DFT results

Within MACE-MPA-0+D3(BJ) (machine-learned potential), ordered Hg0.75Zn0.25Se0.25S0.25Te0.5 (P3m1, No. 156) (1/1 superlattice) is found to have a C44 of 9.50 GPa, a Γ-point frequency of the computational cell's topmost phonon branch of 241.1 cm⁻¹, a Poisson's ratio (Voigt–Reuss–Hill average) of 0.378, a polycrystalline longitudinal sound velocity of 2.939 km/s, a transverse acoustic velocity v_T in polycrystalline form of 1.300 km/s and an elastic Debye temperature θ_D of 140.8 K.

Within r²SCAN, NbWC2 (Pmc21, No. 26) (4/4 superlattice) is found to have a volume of 11.0 Å3/atom.

LiNbFeSn (F-43m, No. 216) was studied in mBJ, where its theoretical bandgap equals 0.67 eV.

Sc2InS (P63/mmc, No. 194) was studied in r²SCAN, where its density of states within about 0.4 eV of the Fermi energy equals 0.504 states/eV per atom.

Within LDA, ordered Ba0.5Sr0.5TiO3 (Pmm2, No. 25) (1/1 superlattice) is found to have a conduction-band effective mass of 0.60 m0.

Within LDA, K2BiSbS2Te2 (Pm, No. 6) (3/3 superlattice) (remark: doubtful: it includes the strain energy of another functional's geometry) is found to have an enthalpy of formation of -0.69 eV per atom.

Cd2MgSe2Te (Imm2, No. 44) was studied in HSE, where its volume equals 30.3 Å3/atom.

Within r²SCAN, ZnCN2 (R-3m) is found to have a strong-absorption onset (α = 10 μm⁻¹) of 4.473 eV, a spectral reflectance at 589 nm of 15.09 %, a refractive index at 589 nm of 2.270, a k (589 nm) of 0.000, a refractive index at 193 nm of 1.967 and a k (193 nm) of 1.329.

Nb3TaTiMo2 (R-3m, No. 166) (2/2 superlattice) was studied in HSE, where its enthalpy of formation equals -0.08 eV per atom.

Within HSE, YNi2Si2 (P4/nmm, No. 129) is found to have a density of states within about 0.4 eV of the Fermi energy of 0.373 states/eV per atom.

Within rVV10, ScCoBC (Pmm2, No. 25) (3/3 superlattice) (remark: doubtful: it includes the strain energy of another functional's geometry) is found to have an enthalpy of formation of -0.30 eV per atom.

AgGa3AsPSe2 (Pmm2) (3 + 3 superlattice) was studied in ωB97X, where its theoretical bandgap equals 5.73 eV.